Simulation summary

Formula	Space group	System	Method	Remark	Result
ZrO₂	P4₂/nmc	tetragonal cell, [110] tension, otherwise stress-free	r²SCAN	past the first instability in r2SCAN	stiffness of the softest long-wavelength acoustic wave (at 5% tensile strain) -23.2 GPa; stiffness of the softest long-wavelength acoustic wave (at 10% tensile strain) -133.7 GPa; stiffness of the softest long-wavelength acoustic wave (at 15% tensile strain) -607.2 GPa; stiffness of the softest long-wavelength acoustic wave (at 25% tensile strain) -110.1 GPa; stiffness of the softest long-wavelength acoustic wave (at 40% tensile strain) -106.1 GPa
InAs	F4̄3m	under uniaxial compression along [110], all other stress components relaxed	r²SCAN	past the first instability in r2SCAN	stiffness of the softest long-wavelength acoustic wave (at 14% compressive strain) -2.0 GPa; stiffness of the softest long-wavelength acoustic wave (at 16% compressive strain) -5.4 GPa; stiffness of the softest long-wavelength acoustic wave (at 18% compressive strain) -7.4 GPa